DFT results

Calculations on a single F atom inserted into amorphous Hf41Si11N48 (for 50% equilibrium filling of the most stable site under ideal F2 gas, averaged over the simulated samples) with r2SCAN (remark: not checked against measurements; a most stable site has a host atom moved to another place, and a lower one may have been missed; a learned potential made the glass) yield a log10 of the gas pressure in bar (25 °C) of -174.4, a log10 of the gas pressure in bar (100 °C) of -137.7 and a log10 of the gas pressure in bar (400 °C) of -72.8.
Calculations on a single H atom inserted into amorphous TaC (for 50% equilibrium filling of the most stable site under ideal H2 gas, averaged over the simulated samples) with r2SCAN (remark: not checked against measurements; the glass itself settled at a site, which makes this unsure; a learned potential made the glass) yield a log10 of the gas pressure in bar (25 °C) of -7.4, a log10 of the gas pressure in bar (100 °C) of -4.5 and a log10 of the gas pressure in bar (400 °C) of 0.6.